Crystal, System, Method, Result
transition state of the gas-phase ligand exchange Ru(acac)2(CO)2 + AlCl3 → Ru(acac)Cl(CO)2 + Al(acac)Cl2, "singlet path, step 1 of 2; acac: acetylacetonate", ωB97X-V, magnitude of the imaginary frequency 74 cm-1; total Hirshfeld charge on the first reactant's atoms 0.33 e
transition state of the gas-phase ligand exchange Ni(CH2CHCH2)2 + SiH3N(CH3)2 → Ni(CH2CHCH2)(N(CH3)2) + SiH3CH2CHCH2, "singlet path, step 2 of 2", ωB97X-V, magnitude of the imaginary frequency 19 cm-1; total Hirshfeld charge on the first reactant's atoms 0.07 e
the transition state of the gas-phase oxygen transfer Pt(CH2CHCH2)2 + N2O → PtO(CH2CHCH2)2 + N2, singlet path, ωB97X-D3(BJ), magnitude of the imaginary frequency 640 cm-1; total Hirshfeld charge on the first reactant's atoms 0.21 e
transition state of the gas-phase protolysis Pt(MeCp)(CH3)2(NH2) + NH3 → Pt(MeCp)(CH3)(NH2)2 + CH4, singlet path, ωB97X-D3(BJ), magnitude of the imaginary frequency 1422 cm-1; Pt-H distance (additional bond between the two reactants) 1.93 Å; Pt-H Mayer bond order (additional bond between the two reactants) 0.12; total Hirshfeld charge on the first reactant's atoms 0.07 e